compound; space group; method; result
LiScTiO4; Imma; DFT (r2SCAN); "electrons per atom (filled shells, Sc 3d) 1.2; band centre from the valence band top (filled shells, Sc 3d) -2.27 eV; electrons per atom (filled shells, Ti 3d) 1.9; band centre from the valence band top (filled shells, Ti 3d) -2.84 eV; electrons per atom (filled shells, O 2p) 5.0; band centre from the valence band top (filled shells, O 2p) -1.86 eV"
Sn₃Sr₂O₈; C2/m; DFT (r2SCAN); "electrons per atom (filled shells, Sn 5s) 0.7; band centre from the valence band top (filled shells, Sn 5s) -5.70 eV; electrons per atom (filled shells, Sn 5p) 0.9; band centre from the valence band top (filled shells, Sn 5p) -3.14 eV; electrons per atom (filled shells, O 2p) 5.1; band centre from the valence band top (filled shells, O 2p) -1.64 eV"
Sn₃Pd₂RhY₃; P-62m; DFT (r2SCAN); "electrons per atom (filled shells, Sn 5s) 1.3; band centre from the Fermi level (filled shells, Sn 5s) -7.83 eV; electrons per atom (filled shells, Sn 5p) 2.9; band centre from the Fermi level (filled shells, Sn 5p) -2.80 eV"
In₄Pt₃RhBa₂; P-4m2; DFT (r2SCAN); "electrons per atom (filled shells, Ba 5p) 5.9; band centre from the Fermi level (filled shells, Ba 5p) -13.51 eV; electrons per atom (filled shells, Rh 4d) 8.6; band centre from the Fermi level (filled shells, Rh 4d) -1.87 eV; electrons per atom (filled shells, Pt 5d) 9.2; band centre from the Fermi level (filled shells, Pt 5d) -3.07 eV"